DFT results

pristine C54 TiSi2(001), surface Ti atom (bonded to 2 H and 8 Si, and to B of the adsorbate; level with the adsorbate-free surface's top heavy atom) beside intact adsorbed B2H6, coverage 0.64 × 10¹⁴ cm⁻² by PBEsol ΔSCF on r2SCAN+rVV10 geometries (remark: its lab check passed, but had no case like this; the thin slab distorts; the surface is metastable, as it has a lower form; at best metastable, as a reacted form is lower) -> Ti 2p3/2 BE shift from the substrate signal 0.45 eV
TiN(111) with NH adsorbed at 100% of the lattice positions that the next N atoms would occupy, Ti atom (in Cl3Ti; bonded to 3 Cl, and to 3 N of the surface) of the adsorbed product of the step N-H* + TiCl4 → N-TiCl3* + HCl, coverage 1.08 × 10¹⁴ cm⁻² by RPBE ΔSCF on r2SCAN+rVV10 geometries (remark: its lab check passed, but had no case like this; an idealized termination; the product may have lower forms; less sure for a transition metal in a compound) -> Ti 2p3/2 BE shift from the substrate signal 0.99 eV
hydroxylated anatase TiO2(001), with 4.7 terminal OH per nm², Ti atom (in Cl3Ti; bonded to 3 Cl, and to 2 O of the surface) of the adsorbed product of the step O-H* + TiCl4 → O-TiCl3* + HCl, coverage 0.78 per nm² by HSE06 ΔSCF on r2SCAN+rVV10 geometries (remark: its lab check passed, but had no case like this; the real surface's full reconstruction is left out; the product may have lower forms; less sure, as electrons probably drifted into a level that the hole pulls down; less sure for a transition metal in a compound) -> Ti 2p3/2 BE shift from the substrate signal -0.32 eV